Formula, Space group, Method, Remark, Voigt–Reuss–Hill shear modulus [GPa], Young's modulus (Voigt–Reuss–Hill average) [GPa], C11 [GPa], C12 [GPa], C13 [GPa], C33 [GPa]
Cd2Be2S3Te, No. 156, DFT-PBE, doubtful, 5.85, 16.94, 59.38, 52.15, 38.73, 138.1
SnSi9, No. 119, PET-OMAD-S (machine-learned potential), -, 41.18, 105.5, 143.2, 38.20, 60.31, 120.1